Computed values

compound, symmetry, case, functional, remark, log10 of the vacancies per host atom needed to trap half of the B (100 °C), log10 of the vacancies per host atom needed to trap half of the B (400 °C), log10 of the vacancies per host atom needed to trap half of the B (800 °C)
Ti2AlC, P63/mmc, B trapped at a vacancy of Al, RPBE on rescaled r²SCAN geometries, not checked against measurements, -12.3, -7.5, -5.3